At the PBEsol level, AlGaHfMoO$_8$ (space group Cm) (remark: doubtful) shows an electron effective mass m* of 2.17 m_e.
According to PBE, ScIn$_3$O$_6$ (space group Pc) has an electron effective mass m* of 0.25 m_e.
At the PBEsol level, ScGaAl2O6 (space group R3) shows an electron effective mass m* of 0.46 m_e.
According to PBEsol, Mg$_4$SnSi$_3$N$_8$ (space group P3m1) has an electron effective mass m* of 0.23 m_e.